DFT results

At the r²SCAN molecular dynamics level, the recoil ejection of GeF from the surface of initially bare Ge(100), with buckled dimers (p(2×2)), then modified (added HF: 1.6 per nm²) (kick along the outward normal to the group GeF as a whole, which has 3 Ge-Ge bonds to the surface and whose Ge lies 1.68 Å below the highest atom, 1.28 nm² cell at 0 K, one trajectory after a recoil of 6.676 eV) shows a magnetic moment enclosed by the atom-centred spheres of the GeF at a simulation time of 145.3 fs of 0.20 Bohr magnetons, a magnetic moment enclosed by the atom-centred spheres of the GeF at a simulation time of 179.8 fs of 0.28 Bohr magnetons and a magnetic moment enclosed by the atom-centred spheres of the GeF at a simulation time of 220.3 fs of 0.34 Bohr magnetons.